First-principles data

When the barium calcium magnesium germanide BaCaMgGe2 in Amm2 is calculated with r2SCAN meta-GGA, the D_calc is 4.21 g cm⁻³, the formation energy with respect to competing phases is 40 meV/atom, the atomization energy per atom is 3.37 eV atom⁻¹ and the density of states at the Fermi level is 0.11 per eV per atom. We ran VASP (PBEsol) on SnSe with 10^20.2 sodium dopant atoms per cubic centimetre, synthesized at 500 °C with the anion share set to 0.8 and found that its log10 p (cm^-3) is 20.22, its decimal logarithm of the compensation charge density in cm⁻³ is 14.35 and its chemical-potential supersaturation is -0.169 eV. When the cesium zinc oxide Cs2Zn5O6 in F222 is calculated with r²SCAN+rVV10, the D_calc is 4.85 g cm⁻³ and the atomization energy per atom is 3.55 eV atom⁻¹. When Rh on Rh(100), at 680 K and 3 ML/s is calculated with PBE barriers and bonds in kinetic Monte Carlo, the log₁₀(N_isl/cm⁻²) is 12.56 and the uncovered seed fraction at 1 ML is 8.84 %. We ran HSE06 with spin-orbit coupling on orthorhombic CsPbBr3 in Pnma and found that its HSE06 lowest direct band gap minus fundamental band gap, both including spin–orbit coupling is 0.00 eV. When the bismuth mercury sulfide Bi2HgS4 in C2/m is calculated with r²SCAN+rVV10, the E_exf per unit area is 26.7 meV/Å² and the exfoliation energy per unit area without the van der Waals term is 13.8 meV/Å². We ran optB86b-vdW on the indium tin fluoride InSnF3 in P-3 and found that its D_calc is 4.60 g cm⁻³ and its formation energy with respect to competing phases is 61 meV/atom. We ran r2SCAN meta-GGA on strontium bromide in P-3m1 and found that its calculated band gap Eg is 5.1 eV. We ran DD-RSH-CAM with spin-orbit coupling on lead iodide in Pmmn and found that its calculated band gap Eg is 2.6 eV. As measured, PbI2 (P-3m1) has a band gap of 2.32 eV (298 K, direct). We ran r²SCAN+rVV10 on ZrW intermetallic in Pm-3m and found that its formation energy per atom is 0.3 eV atom⁻¹. When Br1 H1 La1 in R-3m is calculated with vdW-DF-cx, the formation energy per atom is -1.3 eV atom⁻¹. When the (001) face of BaIr2Ga2 intermetallic in P4/nmm is calculated with GGA-PBE, the γ_surf is 0.9 J/m2. We ran r2SCAN meta-GGA on I1 La3 O4 in P4/mmm and found that its D_calc is 5.99 g cm⁻³, its formation energy with respect to competing phases is 0 meV/atom and its atomization energy per atom is 6.51 eV atom⁻¹. When the (110) face of ErYRh2 intermetallic in Fm-3m is calculated with PET-MAD (on structures that it relaxed, not DFT), the Ea(N2(g) dissociative adsorption, MLIP//MLIP) is 0.53 eV and the energy barrier for N2(ads) dissociation from a machine learning force field (MLFF), with structures optimised by the same model is 1.16 eV. We ran r2SCAN meta-GGA on the (001) surface of NbPtAu in P4/nmm and found that its electron work function is 5.0 eV. We ran the study of doping limits (r²SCAN, against HSE06's band edges) on the barium beryllium nitride BaBe2N2 in I4/mcm and found that its p-type doping limit above the VBM is 0.31 eV and its n-type pinning energy below the CBM is -1.20 eV. We ran r2SCAN meta-GGA on CaNd2Pd2 in R-3 and found that its formation energy per atom is -0.7 eV atom⁻¹. When As1 O25 Ta9 in I-4 is calculated with r2SCAN meta-GGA, the shear modulus is 86 GPa and the Young's modulus E is 224 GPa. We ran our DFT code (r²SCAN) on 4H-SiC, doped with 10^18.65 cm⁻³ Al, grown at 2000 °C with anion share 0.7 and found that its log10 p (cm^-3) is 17.95, its acceptor ionization energy EA is 0.160 eV, its solid solubility as log10(atoms/cm³) is 20.42 and its chemical-potential supersaturation is -1.42 eV. When the (001) surface of CuAlSnSe4 in I-4 (against: TiO2) is calculated with band alignment (HSE06, as a correction to r²SCAN+rVV10), the HSE06 conduction band offset at the most stable surface relative to rutile TiO2 is 0.99 eV, the energy barrier for hole transfer from rutile-phase TiO2 calculated with HSE06 is -2.78 eV and the HSE06 minimum band offset relative to rutile TiO2 is -2.78 eV. When CuGaSe2:Zn ([Zn] = 10^16 cm⁻³, growth temperature 810 °C, anion share 1, Cu share 0.9) is calculated with HSE (33% exact exchange) defect energies with mass action, the log10 p (cm^-3) is 19.35, the decimal logarithm of the compensation charge density in cm⁻³ is 16.94, the solid solubility as log10(atoms/cm³) is 20.67 and the chemical-potential supersaturation is -1.04 eV. When β-hafnium nitride iodide is calculated with r²SCAN+D4, the D_calc is 8.46 g cm⁻³. When Yb2Th8Co5Ni3 in Pmm2 is calculated with r²SCAN+rVV10, the formation energy per atom is -0.2 eV atom⁻¹. When the cesium silver bromide Cs2AgBr3 in Pnma is calculated with r²SCAN+rVV10, the calculated band gap Eg is 3.3 eV. We ran GGA-PBE on the Al Σ5(310) GB with both Cu and Y and found that its grain boundary formation energy is -0.681 J/m2, its W_sep is 2.06 J/m2, its grain boundary segregation energy is -0.919 eV per solute and its segregation energy of the most weakly bound solute is -0.426 eV. We ran r²SCAN+rVV10 on the rubidium copper rhodium chloride Rb2CuRhCl6 in P-3m1 and found that its volume is 24 Å3/atom. We ran r2SCAN meta-GGA on the protactinium iridium boride PaIr3B2 in P6/mmm and found that its D_calc is 16.92 g cm⁻³, its formation energy with respect to competing phases is -38 meV/atom, its atomization energy per atom is 7.37 eV atom⁻¹ and its density of states at the Fermi level is 0.27 per eV per atom. We ran r²SCAN+rVV10 on orthorhombic cesium lead chloride in Pnma and found that its D_calc is 4.29 g cm⁻³, its formation energy with respect to competing phases is 10 meV/atom and its atomization energy per atom is 3.39 eV atom⁻¹. In experiments on it, the density is 4.24 g/cm³ (orthorhombic, 298 K). When the barium cobalt silicide BaCo2Si2 in I4/mmm is calculated with GGA-PBE, the formation energy per atom is -0.5 eV atom⁻¹. When Cu2 Si1 Te3 in Cc is calculated with r2SCAN meta-GGA, the formation energy per atom is -0.1 eV atom⁻¹. When P1 Ru2 Si1 Th1 in P4/mmm is calculated with r2SCAN meta-GGA, the formation energy per atom is -1.1 eV atom⁻¹. When the magnesium cadmium chloride MgCd3Cl8 in R-3m is calculated with r2SCAN meta-GGA, the calculated band gap Eg is 4.4 eV.